Computed values

[r2SCAN+U] monoclinic AgF₈Ni₂Zn in C2/m, monoclinic: field gradient Vzz (Ag) = -23.4 ×10²¹ V/m², field gradient's asymmetry (Ag) = 0.08, field gradient Vzz (Zn) = -4.09 ×10²¹ V/m², field gradient's asymmetry (Zn) = 0.83, quadrupole coupling size (Zn) = 12.1 MHz, highest NQR line (Zn) = 3.28 MHz
[DFT-r2SCAN] Rh4Pt3Sn in C2/m: electrons per atom (filled shells, Sn 5p) = 2.6, band centre from the Fermi level (filled shells, Sn 5p) = -4.65 eV
[r2SCAN+rVV10] monoclinic AuKPSSe₂ in C2/m, monoclinic: band centre from the valence band top (filled shells, Se 4p) = -2.86 eV, electrons per atom (filled shells, S 3p) = 4.7, band centre from the valence band top (filled shells, S 3p) = -2.51 eV
[DFT-r2SCAN] YRh2Ge2 in P4/nmm: mean Bader charge (Y) = 1.80 e, mean Bader charge (Rh) = -0.93 e, mean Bader charge (Ge) = 0.03 e
[r2SCAN+rVV10] NaAg2BiI6 in R3: quadrupole coupling size (Bi) = 33.5 MHz, highest NQR line (Bi) = 5.58 MHz
[r2SCAN+rVV10] hexagonal CrSe₄V in P-6m2, hexagonal: energy above hull = 87 meV/atom, cohesive energy = 3.94 eV/atom, density = 5.67 g/cm³
[DFT-r2SCAN] orthorhombic K₂Pt₃S₆U in Fmmm, orthorhombic: sizes of spin moments (with spin-orbit coupling, U) = 1.72 μB, net spin moment (with spin-orbit coupling) = 1.89 μB per formula unit
[DFT-r2SCAN] monoclinic CuGdS₂ in P2₁/c, monoclinic: mean Bader basin volume (Gd) = 16.3 Å³, mean Bader basin volume (Cu) = 12.5 Å³, mean Bader basin volume (S) = 23.5 Å³
[DFT-r2SCAN] tetragonal CeNi₉Si₄ in I4/mcm, tetragonal: interband ε2 (0.5 eV) = 121, interband ε2 (0.75 eV) = 64, interband ε2 (1 eV) = 37, interband ε2 (1.25 eV) = 23, interband ε2 (1.5 eV) = 18, interband ε2 (2 eV) = 15
[DFT-r2SCAN] RuIr2Cu in P4/mmm: states at the Fermi level = 0.82 per eV per atom
[DFT-r2SCAN] monoclinic GeH₄K₄N₂O₃ in P2₁/c, monoclinic: electrons per atom (filled shells, O 2p) = 5.2, band centre from the valence band top (filled shells, O 2p) = -1.48 eV, electrons per atom (filled shells, N 2p) = 4.4, band centre from the valence band top (filled shells, N 2p) = -3.15 eV, electrons per atom (filled shells, H 1s) = 0.4, band centre from the valence band top (filled shells, H 1s) = -6.03 eV
[r2SCAN+rVV10] orthorhombic FrO₂PtRb₂ in Pnnm, orthorhombic: sizes of spin moments (with spin-orbit coupling, Pt) = 0.29 μB, sizes of spin moments (with spin-orbit coupling, O) = 0.16 μB
[DFT-r2SCAN] Sc2Co3Ge5 in C2/c: electrons per atom (filled shells, Ge 4p) = 2.9, band centre from the Fermi level (filled shells, Ge 4p) = -4.05 eV
[DFT-r2SCAN] Mn4GeP in Pnma: nearest neighbours (Mn–P) = 2.37 Å, nearest neighbours (Mn–Ge) = 2.42 Å
[r2SCAN+rVV10] Nb3WSe8 in Cm: states at Fermi level with spin-orbit coupling = 0.23 per eV per atom
[r2SCAN+rVV10] In2Bi3 in P1: states at Fermi level with spin-orbit coupling = 0.48 per eV per atom